Within r2SCAN+rVV10, AlN in the flat-layer P6_3/mmc-type hexagonal structure (planarity imposed), with Zn on 8.33% and Zr on 8.33% of cation sites (on a wurtzite-phase (0001) template at -3% epitaxial strain, single quasirandom Al40Zn4Zr4N48 supercell) is found to have an effective coordination number of Al of 3.2, a mean bond length of Al of 1.773 Å, an effective coordination number of Zn of 3.1, a mean bond length of Zn of 1.870 Å, an effective coordination number of Zr of 3.6 and a mean bond length of Zr of 1.970 Å.

Within r2SCAN+rVV10, rock salt Al0.75Sc0.25N with As on 2.08% of the anion sites (no applied stress, one SQS realization with cell contents Al36Sc12N47As) is found to have an effective coordination number of Al of 5.7, a mean bond length of Al of 2.055 Å, an effective coordination number of Sc of 5.9, a mean bond length of Sc of 2.167 Å, an effective coordination number of N of 5.7 and a mean bond length of N of 2.077 Å.

Within r2SCAN+rVV10, the tetragonal (P42/nmc) phase of HfO2 with cation-site Al on 3.12% of cation sites and anion-site H on 1.56% of anion sites (no applied stress, one SQS realization with cell contents Hf31AlO63H) (remark: the tetragonal cell is distorted, and is tetragonal only on average) is found to have an effective coordination number of Al of 4.0, a mean bond length of Al of 1.806 Å, an effective coordination number of Hf of 6.5, a mean bond length of Hf of 2.126 Å, an effective coordination number of O of 3.2 and a mean bond length of O of 2.114 Å.

Al0.67Sc0.33N in the flat-layer P6_3/mmc-type hexagonal structure (planarity imposed), with Ca on 2.08% and Si on 2.08% of cation sites (no applied stress, one SQS realization with cell contents Al30Sc16SiCaN48) was studied in r2SCAN+rVV10, where its effective coordination number of Al equals 4.6, its mean bond length of Al equals 1.978 Å, its effective coordination number of Sc equals 4.8, its mean bond length of Sc equals 2.112 Å, its effective coordination number of Ca equals 4.9 and its mean bond length of Ca equals 2.254 Å.

layered hexagonal (flat-constrained) Al0.75Sc0.25N anion-doped with O on 6.25% of anion sites and charge-compensated by vacancies on 2.08% of cation sites (on a wurtzite-phase (0001) template at +1% epitaxial strain, single quasirandom Al35Sc12N45O3 supercell) was studied in r2SCAN+rVV10, where its effective coordination number of Al equals 3.7, its mean bond length of Al equals 1.871 Å, its effective coordination number of Sc equals 4.5, its mean bond length of Sc equals 2.049 Å, its effective coordination number of N equals 3.8 and its mean bond length of N equals 1.909 Å.

zinc blende AlN with Sb on 8.33% of the cation sites (stress-free, one quasi-random Al44Sb4N48 cell) was studied in r2SCAN+rVV10, where its effective coordination number of Al equals 4.0, its mean bond length of Al equals 1.899 Å, its effective coordination number of Sb equals 3.8, its mean bond length of Sb equals 2.167 Å, its effective coordination number of N equals 3.8 and its mean bond length of N equals 1.906 Å.

Within r2SCAN+rVV10, rs-AlN with 8.33 cation% Li and 8.33 cation% V (no applied stress, one SQS realization with cell contents Al40Li4V4N48) is found to have an effective coordination number of Al of 5.9, a mean bond length of Al of 2.015 Å, an effective coordination number of V of 4.8, a mean bond length of V of 1.919 Å, an effective coordination number of Li of 5.9 and a mean bond length of Li of 2.109 Å.

zinc-blende AlN co-doped with 8.33% Ti on the cation sublattice and 8.33% C on the anion sublattice (no applied stress, one SQS realization with cell contents Al44Ti4C4N44) was studied in r2SCAN+rVV10, where its effective coordination number of Al equals 4.0, its mean bond length of Al equals 1.901 Å, its effective coordination number of Ti equals 4.0, its mean bond length of Ti equals 1.950 Å, its effective coordination number of N equals 4.0 and its mean bond length of N equals 1.901 Å.

Within r2SCAN+rVV10, P42/nmc tetragonal Hf0.5Zr0.5O2 containing 3.12% aluminum and 3.12% phosphorus on the metal sites (no applied stress, one SQS realization with cell contents Hf15Zr15AlPO64) (remark: the tetragonal cell is distorted, and is tetragonal only on average) is found to have an effective coordination number of Al of 4.8, a mean bond length of Al of 1.893 Å, an effective coordination number of Hf of 6.4, a mean bond length of Hf of 2.122 Å, an effective coordination number of Zr of 6.6 and a mean bond length of Zr of 2.141 Å.

Within r2SCAN+rVV10, AlN in the flat-layer P6_3/mmc-type hexagonal structure (planarity imposed), with Be on 12.5% and Sn on 12.5% of cation sites (no applied stress, one SQS realization with cell contents Al36Be6Sn6N48) is found to have an effective coordination number of Al of 4.2, a mean bond length of Al of 1.926 Å, an effective coordination number of Sn of 4.5, a mean bond length of Sn of 2.058 Å, an effective coordination number of Be of 3.3 and a mean bond length of Be of 1.822 Å.

layered hexagonal (held flat) AlN with Ca on 8.33% of the cation sites and Zr on 8.33% of the cation sites (clamped to the wurtzite phase's (0001) plane at 0% biaxial strain, one quasi-random Al40Ca4Zr4N48 cell) was studied in r2SCAN+rVV10, where its effective coordination number of Al equals 3.4, its mean bond length of Al equals 1.838 Å, its effective coordination number of Ca equals 4.5, its mean bond length of Ca equals 2.169 Å, its effective coordination number of Zr equals 4.3 and its mean bond length of Zr equals 2.046 Å.

Within r2SCAN+rVV10, zinc blende AlN with Be on 8.33% of the cation sites and Ge on 8.33% of the cation sites (stress-free, one quasi-random Al40Be4Ge4N48 cell) is found to have an effective coordination number of Al of 4.0, a mean bond length of Al of 1.885 Å, an effective coordination number of Ge of 4.0, a mean bond length of Ge of 1.870 Å, an effective coordination number of Be of 3.9 and a mean bond length of Be of 1.819 Å.